Simulation summary

crystal & symmetry & system & functional & remark & result \\
\hline
Ni5SnAs2 & - & (001) film, about 11 Å thick (on the ordered crystal's own axes), with P for the outermost As & MS1 & - & density of states within about 0.2 eV of the Fermi level 0.605 states/eV per atom \\
TiVMoCo & F4̄3m & - & DFT-r2SCAN & - & density of states within about 0.2 eV of the Fermi level 0.616 states/eV per atom \\
Ti₂Mo₂Rh & I4/mmm & (1 1 0) surface plane, d_slab = 6.6 Å & r2SCAN+SOC & - & density of states within about 0.2 eV of the Fermi level 1.078 states/eV per atom \\
ScZrSi & P4/nmm & (1 0 0) surface plane, d_slab = 12.0 Å & DFT-PBEsol & - & density of states within about 0.2 eV of the Fermi level 1.017 states/eV per atom \\
Nb₂W₃Mo₆ & C2/m & (1 1 0) surface plane, d_slab = 8.8 Å & rMS-RPBEl & - & density of states within about 0.2 eV of the Fermi level 0.820 states/eV per atom \\
La₃In₂Ga & P3̄m1 & (101̄0) surface plane, d_slab = 14.1 Å & DFT-r2SCAN & - & density of states within about 0.2 eV of the Fermi level 0.565 states/eV per atom \\
Fe₅PtPd₄ & P4/mmm & (1 0 1) surface plane, d_slab = 10.6 Å & HISS & doubtful: the run may have ended in a false, metastable or unconverged electronic or spin state & density of states within about 0.2 eV of the Fermi level 0.268 states/eV per atom; spin polarisation near the Fermi level -24.56 %; largest spin moment on one atom 3.558 μB \\
Ti₂Ni & I4/mcm & - & BEEF-vdW & - & density of states within about 0.2 eV of the Fermi level 1.515 states/eV per atom \\
Mo₄Rh₅Zn & P4/mmm & (1 1 0) surface plane, d_slab = 5.8 Å & DFT-PBEsol & - & density of states within about 0.2 eV of the Fermi level 1.059 states/eV per atom \\
Pd2AgSb & Fm-3m & (110) surface, 11.4 Å film & r2SCAN+SOC & - & density of states within about 0.2 eV of the Fermi level 0.500 states/eV per atom \\
Ti₃TaSn₂ & P3̄m1 & (101̄0) surface plane, d_slab = 16.1 Å & DFT-HSE06 & - & density of states within about 0.2 eV of the Fermi level 0.536 states/eV per atom \\
Mn₅ZnGa₂ & I4/mmm & (1 0 0) surface plane, d_slab = 5.6 Å & DFT-HSE06 & - & density of states within about 0.2 eV of the Fermi level 0.347 states/eV per atom; spin polarisation near the Fermi level -3.96 %; largest spin moment on one atom 3.991 μB \\